{"formula": "Ba-Mg-Ag-Ga compound BaMg2Ag2Ga2", "sg": "No. 166", "xc": "DFT-r2SCAN", "unscreened plasma energy of free electrons [eV]": 4.69, "least unscreened plasma energy over polarisations [eV]": 2.92, "lowest plasmon [eV]": 10.48, "plasmonic quality −ε1/ε2 at 633 nm": 0.42, "sunlight absorbed by an opaque piece [%]": 38, "daylight through a 10 nm film [%]": 43}
{"formula": "Y-Co-Sn compound YCoSn2", "sg": "No. 71", "xc": "DFT-r2SCAN", "unscreened plasma energy of free electrons [eV]": 2.57, "least unscreened plasma energy over polarisations [eV]": 1.42, "lowest plasmon [eV]": 14.88, "sunlight absorbed by an opaque piece [%]": 49, "daylight through a 10 nm film [%]": 25, "width of hyperbolic range [eV]": 0.00}
{"formula": "ScCu9Ga2", "sg": "R-3m", "xc": "DFT-r2SCAN", "unscreened plasma energy of free electrons [eV]": 5.09, "least unscreened plasma energy over polarisations [eV]": 4.87, "lowest plasmon [eV]": 13.46, "plasmonic quality −ε1/ε2 at 633 nm": 0.70, "sunlight absorbed by an opaque piece [%]": 27, "daylight through a 10 nm film [%]": 25}
{"formula": "Cu6InGe", "sg": "Pmm2", "xc": "DFT-r2SCAN", "unscreened plasma energy of free electrons [eV]": 7.25, "least unscreened plasma energy over polarisations [eV]": 6.79, "lowest plasmon [eV]": 14.14, "plasmonic quality −ε1/ε2 at 633 nm": 0.70, "sunlight absorbed by an opaque piece [%]": 27, "daylight through a 10 nm film [%]": 32}
{"formula": "Zr-Nb compound ZrNb5", "sg": "No. 65", "xc": "DFT-r2SCAN", "unscreened plasma energy of free electrons [eV]": 6.60, "least unscreened plasma energy over polarisations [eV]": 6.20, "lowest plasmon [eV]": 10.30, "plasmonic quality −ε1/ε2 at 633 nm": 0.41, "sunlight absorbed by an opaque piece [%]": 30, "daylight through a 10 nm film [%]": 26}
{"formula": "Ni2VGa", "sg": "I4/mmm", "xc": "DFT-r2SCAN", "unscreened plasma energy of free electrons [eV]": 3.03, "least unscreened plasma energy over polarisations [eV]": 2.40, "lowest plasmon [eV]": 16.63, "sunlight absorbed by an opaque piece [%]": 45, "daylight through a 10 nm film [%]": 18, "width of hyperbolic range [eV]": 0.00}
{"formula": "SrAgIn3", "sg": "I4mm", "xc": "DFT-r2SCAN", "unscreened plasma energy of free electrons [eV]": 5.66, "least unscreened plasma energy over polarisations [eV]": 5.21, "lowest plasmon [eV]": 10.70, "plasmonic quality −ε1/ε2 at 633 nm": 0.32, "sunlight absorbed by an opaque piece [%]": 37, "daylight through a 10 nm film [%]": 25}
{"formula": "SrCuSb (strontium copper antimonide)", "sg": "No. 187", "xc": "r²SCAN+rVV10", "unscreened plasma energy of free electrons [eV]": 1.95, "least unscreened plasma energy over polarisations [eV]": 1.45, "lowest plasmon [eV]": 0.68, "width of clear window above plasmon [eV]": 0.85, "sunlight absorbed by an opaque piece [%]": 63, "daylight through a 10 nm film [%]": 22}